At the SevenNet-0 (machine-learned potential) level, the (110) surface of Nb2VMo in Fm-3m (4.5 Å film) shows a surface energy γ of 2.40 J/m².